atomic Cl adsorbed on Si-terminated ZrSi2(021) (axes c < a < b) / detailed balance with unit sticking on r2SCAN+rVV10//rev-vdW-DF2 (remark: the same calculation in rev-vdW-DF2 missed its lab check on binding energies) / log10 of the thermal desorption rate constant k_des in s⁻¹ at 200 °C -28.2 / log10 of the thermal desorption rate constant k_des in s⁻¹ at 300 °C -20.7 / log10 of the thermal desorption rate constant k_des in s⁻¹ at 400 °C -15.5
amorphous SiCN:H with a hydrogen content of 39 at.% (simulation cell Si36N22C28H54), reaction Si-CH3 + H2 → Si-H + CH4 of one molecule with one Si-CH3 bond, for a single Si–C bond of 1.87 Å chosen as representative, the attacked Si having 1 H and 3 C nearest neighbours and the leaving C having 3 H and 1 Si, at 105°, 113° and 114° to the bond / r2SCAN+rVV10 (remark: this method missed its lab check on reaction energies; the glass is a bond-switching model) / ΔE_rxn (vs. free molecule + empty glass, by-product removed to the gas phase, negative = favourable) -0.24 eV